DFT results

Calculations on CaSiTeO6 (P312) with r²SCAN yield a bulk modulus (K) of 130 GPa, an elastic shear modulus of 71 GPa and a Young modulus of 180 GPa.